Computed values

Compound & Space group & Theory & Crystallographic density D_x [g cm⁻³] & ΔE vs. competing phases [meV atom⁻¹] & Crystal binding energy relative to isolated atoms [eV per atom] \\
\hline
orthorhombic Ac2ZrS5 & Pbam & r2SCAN meta-GGA & 5.98 & 30 & 5.72 \\